At the r2SCAN meta-GGA level, Ca2CoPt3Si4 [P-4m2] shows a near-Fermi-level density of states (DOS, window half-width ≈ 0.4 eV) of 0.410 states/eV per atom, a spin polarization around the Fermi energy of 2.36 % and a highest spin magnetic moment among all atomic sites of 0.998 Bohr magnetons.

At the HSE06 hybrid DFT level, Cd substituting for In in Au2In [Cmc21] (1 in 12) shows a near-Fermi-level density of states (DOS, window half-width ≈ 0.4 eV) of 0.244 states/eV per atom.